Calculated properties

monoclinic RbSO₂F(11-1) (space group P2₁/m), top layer O, then SF | r2SCAN | shift of the outer O atoms toward the vacuum, relative to the slab midplane -0.05 angstrom
trigonal BiB₂O₄F(2-1-11) (space group P3₂), top layer O, then BO, from the bulk band edges | HSE06 | E_vac − E_VBM 7.92 eV
rhombohedral MgCaAsI (space group R-3m) | r2SCAN+rVV10 | IE (monolayer) 6.04 eV | monolayer electron affinity 3.79 eV | layer thickness z_max − z_min from atomic coordinates 10.72 angstrom | relaxation strain of the exfoliated layer 0.0 % | bulk interlayer spacing 14.20 angstrom | nearest atom-pair distance across the interlayer gap 4.29 angstrom
rhombohedral Ga₂SrSb₂(10-14) (space group R-3m), top layer Ga, then SrSb₂ | r2SCAN+rVV10 | directionally averaged tensile surface stress 0.7 N/m
beta-Li₃BN₂, substitutional Mg impurity at the Li site, Wyckoff 4e, fractional coordinates (0.24, 0.21, 0.31), defect formation energy minimized over allowed chemical potentials | r2SCAN with HSE06 band edges | defect formation energy with EF halfway between the VBM and CBM -0.16 eV
hexagonal LaBr₃(11-20), top layer Br, then Br, from the bulk band edges | r2SCAN+rVV10 | E_vac − E_CBM 3.85 eV
ferroelectric orthorhombic HfO₂, substitutional F impurity at the O site | r2SCAN | charge-state transition level (+1/-1) referenced to the VBM 4.70 eV
orthorhombic Bi₄Ba₃Li₄(121) (space group Immm), top layer Li, then Bi | r2SCAN+rVV10 | surface formation energy 0.60 J/m²